Simulation summary

formula, case, theory, remark, Bader charge q of the aluminum atom [e], summed ligand Bader charge [e], outward displacement of the Al atom [Å], d_min(Al–surface) [Å], "N_b(Al–surface), remaining"
clean amorphous Al2O3 surface, "top Al atom (originally bonded to 3 O) carrying 3 Cl and 1 CO (the surface has 3 H on its O atoms), 1.11 nm² supercell", r2SCAN+rVV10, a state may be metastable; one patch of a glass that a learned potential made, 2.54, -2.51, 1.00, 1.85, 2